Simulation summary

With DFT (PBEsol), we obtain for trigonal Mg<sub>2</sub>HgCdSe<sub>4</sub> (P3) a directionally averaged hole effective mass (harmonic mean) of 0.251 m0 and a total-energy difference E − E(ordered P3m1) of 0.470 meV atom⁻¹.
With DFT (PBEsol), we obtain for hexagonal MgScAu (P-62m) a near-Fermi-level density of states (DOS, window half-width ≈ 0.2 eV) of 0.897 states/eV per atom.
Calculations on cubic BiO<sub>2</sub> (Fm-3m) with DFT (r2SCAN) yield a ΔE<sub>f</sub> of -0.95 eV per atom.
Calculations on orthorhombic WIrCo<sub>2</sub> (Cmcm) (-0.8% isotropic strain within the (010) plane) with PET-OMat-S (machine-learned potential) yield a volume of 12.6 Å3/atom.